DFT results

Q: What does SCAN+rVV10 give for SrHf29Si18 in Cm?
A: The mean density of states in a window of roughly ±0.4 eV centred on EF is 0.469 states/eV per atom.